DFT results

## amorphous Al2O3 with 7.2 OH/nm², (1,3-cyclohexadiene)(p-cymene)ruthenium adsorbed, 10 Pa gas pressure, 1.11 nm² cell
transition-state theory on r2SCAN+rVV10 results
remark: not checked against measurements; includes a surface proton's move; one patch of a glass that a learned potential made; the slab has a lower form
log10 of the equilibrium fractional coverage by the intact molecule, ignoring reactions (250 °C): -3.2